First-principles data

GGA-PBEsol predicts that the point defect Pd_Cu (site 2 of 3) in eta2-AlCu (C2/m, No. 12) (1 out of 15) has a D(E) averaged from about 0.4 eV below to about 0.4 eV above E_F of 0.202 states/eV per atom. r²SCAN predicts that the neutral point defect Pd_In (4-fold site) in Ba2Pd4ZnIn3 (C222, No. 21) (30-atom supercell) has an average displacement of first-nearest-neighbor atoms away from the defect site of 0.006 Å and a maximum atomic displacement in the host lattice of 0.163 Å.